First-principles data

Formula	Symmetry	Method	Remark	Result
C<sub>6</sub>H<sub>6</sub>N<sub>9</sub>Na<sub>3</sub>O<sub>3</sub>	P-62c, hexagonal	r²SCAN+rVV10	-	slope of E<sub>g</sub> versus pressure -23.7 meV/GPa; calculated band gap volume deformation potential 0.69 eV; calculated direct band gap deformation potential ∂E<sub>g</sub>,dir/∂ln V 0.63 eV; B 29.0 GPa
Sr<sub>6</sub>YCr(BO<sub>3</sub>)<sub>6</sub>	R-3, rhombohedral	r²SCAN+U	-	n-type DOS effective mass 7.4 m₀; effective density of states in the conduction band at 300 K 5.1e+20 per cm³; CB1–CB2 separation within the CBM spin channel 0.00 eV; energy of the opposite-spin conduction band minimum above the CBM 0.69 eV; m<sub>h</sub> 20 m₀; effective hole mass for density of states calculations 12 m₀
V<sub>4</sub>GaC<sub>3</sub>	P6<sub>3</sub>/mmc, hexagonal	r2SCAN	-	ε<sub>1</sub> at 633 nm 0.77; imaginary dielectric function ε<sub>2</sub>(633 nm) 27
Nb2RuTe4	C2/m	r2SCAN	-	Nb quadrupolar coupling magnitude 31.3 MHz; frequency of the uppermost Nb NQR line 5.16 MHz
KMgIrCl6	P-31c	r²SCAN+rVV10	-	formation enthalpy -1.59 eV per atom
FeNi<sub>3</sub>	R-3m, rhombohedral	r2SCAN	-	⟨V<sub>Bader</sub>⟩(Fe) 10.6 Å³; ⟨V<sub>Bader</sub>⟩(Ni) 10.9 Å³
CrRh<sub>2</sub>	I4/mmm, tetragonal	r2SCAN	-	ρλ along the worst axis 13.5 ×10⁻¹⁶ Ω m²
NaCaBiF₆	P3, #143	r²SCAN shifted to the HSE06 gap	-	optical absorption edge at 1 μm⁻¹ (direct transitions only) 6.98 eV; calculated absorption edge offset above E<sub>g</sub> 0.47 eV; optical absorption edge at 10 μm⁻¹ (direct transitions only) 7.01 eV; linear absorption coefficient (direct transitions, 589 nm) 0.00 per μm; limiting efficiency of a 0.5-micrometre-thick solar cell based on the direct absorption spectrum 0.0 %
TmNi₄P₂	P4₂/mnm, #136	r2SCAN	-	interband ε<sub>2</sub> at 0.5 eV 111; interband ε<sub>2</sub> at 0.75 eV 53; interband ε<sub>2</sub> at 1 eV 32; interband ε<sub>2</sub> at 1.25 eV 24; interband ε<sub>2</sub> at 1.5 eV 20; interband ε<sub>2</sub> at 2 eV 13
ReTc	P-6m2, hexagonal	r2SCAN	-	plasma energy ħω_p 7.37 eV; rms Fermi velocity ⟨v_F²⟩^(1/2) 6.14 ×10⁵ m/s; product of electrical resistivity ρ and carrier mean free path λ 6.00 ×10⁻¹⁶ Ω m²; smallest intraband plasma frequency 7.23 eV; max. plasma freq. 7.65 eV; product of resistivity and electron mean free path along the most favourable axis 5.77 ×10⁻¹⁶ Ω m²
Mg<sub>3</sub>CoAl<sub>3</sub>Si<sub>2</sub>	P-62m, hexagonal	r2SCAN	-	principal component of the electric field gradient at the magnesium site -0.97 ×10²¹ V/m²; asymmetry parameter η of the Mg EFG tensor 0.50; Mg quadrupolar coupling magnitude 4.66 MHz; frequency of the uppermost Mg NQR line 1.34 MHz; principal component of the electric field gradient at the cobalt site 5.11 ×10²¹ V/m²; asymmetry parameter η of the Co EFG tensor 0.00
PbO	Cmcm, orthorhombic	r²SCAN+rVV10	elastically unstable	single-crystal elastic constant C44 17.1 GPa; single-crystal elastic constant C55 49.8 GPa; single-crystal elastic constant C66 -7.5 GPa